DFT (r2SCAN) predicts that the (100) CoCuAl surface (P2_1/m) (3.8 Å film) has a net magnetic moment of 0.6 μB per atom. DFT (r2SCAN) gives the (110) Mn2NiAl3 surface (P4/mmm) (7.8 Å film) a net magnetic moment of 1.1 μB per atom. DFT (r2SCAN) predicts that the (100) Cr2MnZnF8 surface (C2/m) (10.2 Å film) (remark: not the ground state) has a net magnetic moment of 1.1 μB per atom. hybrid DFT (HSE06) gives the (110) Sc3MnNi2 surface (P4/mmm) (4.4 Å film) a net magnetic moment of 0.5 μB per atom. GAM predicts that a nanosheet of MnPSe4 (C2/m) (1 layer) has a net magnetic moment of 0.4 μB per atom. HSE03 gives Sr2CuFeO3S (P4/nmm) (remark: doubtful: a reported test of magnetic order or of stability may not show what is said of it) a net magnetic moment of 0.6 μB per atom. DFT (PBEsol) gives the (110) TiMnRhCo surface (F-43m) (8.4 Å film) a net magnetic moment of 1.0 μB per atom. DFT (PBEsol) gives the (100) Mn2AlSi surface (I4/mmm) (3.7 Å film) a net magnetic moment of 1.3 μB per atom. HISS predicts that the (010) MnFe2Ga surface (Immm) (4.0 Å film) has a net magnetic moment of 2.5 μB per atom. BEEF-vdW gives Mg3MnO4 (I4/mmm) (remark: not the ground state) a net magnetic moment of 0.6 μB per atom. optB88-vdW predicts that the (001) surface of VIr2 (I41/amd) (17.3 Å film) has a net magnetic moment of 0.1 μB per atom. DFT (PBEsol) gives the (110) MgCo5Ga4 surface (P4/mmm) (8.1 Å film) a net magnetic moment of 0.2 μB per atom. DFT (r2SCAN) predicts that CoNi (Pnma) has a net magnetic moment of 1.3 μB per atom. Experimentally, Co0.5Ni0.5 (alloy, Fm-3m) has a saturation moment per atom of 1.14 μB. v2-sregTM predicts that CoPt2Cu4 (P1) has a net magnetic moment of 0.3 μB per atom. r²SCAN+rVV10 gives the (11-20) LaNiO6I surface (P312) (10.4 Å film) a net magnetic moment of 0.1 μB per atom. PBEsol+D3(BJ) predicts that the (110) CePdIn4 surface (Cmcm) (4.4 Å film) has a net magnetic moment of 0.2 μB per atom. DFT (PBEsol) gives the (11-20) surface of Co3PtCu3 (R3m) (6.4 Å film) a net magnetic moment of 0.8 μB per atom. DFT (r2SCAN) gives Mg2MnCl6 (C2/m) a net magnetic moment of 0.6 μB per atom. DFT (PBEsol) predicts that the (110) RuFeAl2 surface (Fm-3m) (8.3 Å film) has a net magnetic moment of 0.4 μB per atom. DFT (PBEsol) predicts that the (100) Zn2VO4 surface (C2/m) (5.1 Å film) has a net magnetic moment of 0.1 μB per atom. DFT (PBEsol) predicts that the (10-10) Mn2AlO6 surface (P-31m) (12.2 Å film) has a net magnetic moment of 0.6 μB per atom. r²SCAN0 predicts that melilite-type Sr2CuSi2O7 has a net magnetic moment of 0.1 μB per atom. DFT (r2SCAN) gives the (11-20) VTlF2 surface (R-3m) (9.8 Å film) a net magnetic moment of 0.8 μB per atom. DFT (PBEsol) predicts that the (010) surface of Na3SbCo2O6 (C2/m) (9.1 Å film) has a net magnetic moment of 0.5 μB per atom.